Computed values

Within DFT-LDA, Ag<sub>2</sub>NiSnS<sub>4</sub> (space group Fmm2, orthorhombic) is found to have a net magnetic moment of 0.00 μB/atom.